## O vacancy with added H near the interface of SiO2 on the polar faces of 4H-SiC, d = 0.9 Å into a-SiO2 from interface 1, 4H-SiC(0001) Si face / a-SiO2
r2SCAN meta-GGA results
remark: one site in one model; shallow levels aren't counted; the passivant doesn't stay bonded at the defect
stable charge with the Fermi level at the VBM of 4H-SiC: 1 e
stable charge with the Fermi level at the CBM of 4H-SiC: -1 e